Computed values

* PbSe6TiZr [R3, No. 146]: r2SCAN meta-GGA density of states N(E) averaged over approximately E_F ± 0.2 eV 0.642 states/eV per atom
* Fe2TaZr [P4/mmm, No. 123]: GGA-PBEsol density of states N(E) averaged over approximately E_F ± 0.2 eV 0.737 states/eV per atom, mean carrier speed at the Fermi energy 3.294 10⁵ m/s, DOS spin polarization near E_F 61.68 %, maximum spin magnetic moment on a single atom 0.733 μB
* GaMg3 [Pm-3m, No. 221]: WC density of states N(E) averaged over approximately E_F ± 0.2 eV 0.388 states/eV per atom, mean carrier speed at the Fermi energy 10.29 10⁵ m/s
* YFeSi [P4/nmm]: revTPSS density of states N(E) averaged over approximately E_F ± 0.2 eV 0.807 states/eV per atom